| crystal | symmetry | case | functional | remark | result |
|---|---|---|---|---|---|
| NbRh3In2 | P4/mmm, #123 | - | DFT (PBEsol) | - | C33 257.0 GPa; C44 100.4 GPa; Hill-averaged Poisson ratio 0.323; longitudinal sound velocity v_l (polycrystalline) 5.174 km/s; polycrystalline shear wave velocity 2.644 km/s; Debye temperature derived from elastic moduli 350.4 K |
| Mo2RhCo | Pmmm | +1.2% uniaxial strain along [001] | rev-vdW-DF2 | - | calculated band-gap energy 0.00 eV |
| MgZn5GeO8 | Immm, #71 | - | DFT (r2SCAN) | - | mean bond length at the Zn site for 6-fold coordination 2.129 Å |
| LuOH | R-3m, #166 | - | r2SCAN+D3(BJ) | - | volume 11.5 A^3/atom |
| Ca5Se4Te | I4/m, #87 | - | DFT (PBEsol) | - | lowest zone-center optical phonon frequency (negative if imaginary) 73.84 cm⁻¹; ε_∞ (isotropic average) 6.070; mean phonon thermal conductivity κ_ph at a temperature of 300 K 7.072 W/mK; lattice thermal conductivity perpendicular to the c axis at 300 K 6.663 W/mK; c-axis phonon thermal conductivity κ_ph at T = 300 K 7.889 W/mK; lattice thermal conductivity (κ_xx + κ_yy + κ_zz)/3 at 300 K with one isotope per element 7.385 W/mK |
| InAl3N3Sb | Pm, #6 | - | SCAN | - | electronic DOS in a window of about ±0.2 eV centered on the Fermi energy 0.176 states/eV per atom |
| MgZn3STe3 | R3m, #160 | - | PET-MAD-S 1.6 (machine-learned potential) | - | C44 18.20 GPa; Hill-averaged Poisson ratio 0.307; longitudinal sound velocity v_l (polycrystalline) 3.976 km/s; polycrystalline shear wave velocity 2.098 km/s; Debye temperature derived from elastic moduli 232.3 K |
| CuInSiS4 | I-4 | -1% biaxial strain in the (001) plane | DFT (r2SCAN) | without LO-TO splitting | maximum zone-center phonon frequency (no LO-TO splitting) 519 cm⁻¹ |